DFT results

formula	case	theory	remark	removal energy (at the easiest site found, with any ligands taken from the surface) [eV]
Ge(110), with one H on each top Ge atom, after replacing 0.7 H per nm² by Br	removal of one surface atom as GeBr(g), 1.36 nm² cell	rev-vdW-DF2//r2SCAN+rVV10	not checked against measurements; an upper bound	3.91